## wurtzite aluminium nitride (space group P6_3mc), Ir_Al, charge 0, spin 1, about C3v symmetry, nucleus: N with 4 Al at 1.87 to 1.90 Å, 4.79 Å from the atom with the most spin, mean of 6 alike
HSE06 results
nitrogen-14 hyperfine interaction tensor eigenvalue closest to zero: 0.96 MHz
¹⁴N A-tensor eigenvalue of intermediate magnitude: 0.98 MHz
¹⁴N hyperfine A-tensor eigenvalue with the largest absolute value: 1.83 MHz
core spin-polarisation contribution to the ¹⁴N Fermi contact term: -0.22 MHz